- ZrLaSi in P4/nmm, (100)-oriented surface, 10.6 Å thick: PBEsol DOS within ~0.2 eV of EF 1.072 states/eV per atom
- CdHg3Zn4S8 in P3m1: r²SCAN lattice constant a 3.971 angstrom, cell parameter along the c axis 26.44 angstrom
- SrCaPd4In2 in P-6m2, neutral In-on-Ca antisite, 32-atom cell: PBEsol DOS within ~0.4 eV of EF 0.455 states/eV per atom
- MnRbCs2O4 in Imm2, (100)-oriented surface, 12.5 Å thick: HISS net spin moment 0.2 μB per atom